crystal	symmetry	case	theory	remark	result
Ag_6 cluster on 1L-MoSe2	-	most stable 3D or vertical isomer	r2SCAN+rVV10	-	minimum Ag–Ag distance within the cluster 2.70 Å; minimum distance to surface Se atoms 2.69 Å; overall charge state of the cluster from Bader charge analysis 0.34 e; net spin magnetization of the cluster by Hirshfeld partitioning 0.0 μ_B; adhesion energy relative to the free cluster frozen in its supported geometry (positive = bound) 2.52 eV
one Rb interstitial in porous carbon-doped oxide (SiCOH) with a methyl-to-Si ratio of 2/3	-	net charge 0, mean of per-cell minimum-energy sites	DFT-r2SCAN	the glass is a bond-switching model; charge or spin leaves the guest in some cells	net atomic charge of Rb from Bader analysis 0.44 e; total spin moment of the cell 1 μ_B
ordered Mg0.5Zn0.5O	No. 26	Ta substitutional on Mg, ordered alloy, elemental reference states for all atomic chemical potentials	r2SCAN with HSE06 band edges	an unsure finite-size correction; not checked against measurements	formation energy for EF in the middle of the band gap -0.61 eV; preferred defect charge q with the electron chemical potential at mid-gap 3 e
non-crystalline In–Ga–Zn oxide with [In]:[Ga]:[Zn] = 5:1:6	-	O atom (neighbours Ga at 1.87 Å (which has 3 O), Zn at 1.92 Å (4 O), Zn at 2.04 Å (5 O), In at 2.43 Å (6 O); 2.78 Å from the defect) at an O vacancy holding one H (charge 0; as H on metal; the missing O was bonded to 1 In, 1 Ga and 1 Zn; nearest metals Zn at 1.7 Å, Ga at 1.8 Å, In at 2.3 Å, Zn at 3.4 Å and Zn at 3.5 Å)	HSE06 on r2SCAN geometries	not checked against measurements; a learned potential made the glass; it may ionize in a larger cell; this form is never the stable one in HSE06	isotropic ¹⁷O hyperfine constant a_iso -35.2 MHz; smallest-magnitude principal value of the ¹⁷O hyperfine tensor -24.4 MHz; principal ¹⁷O HFCC (middle in magnitude) -24.7 MHz; principal ¹⁷O HFCC (largest in magnitude) -56.6 MHz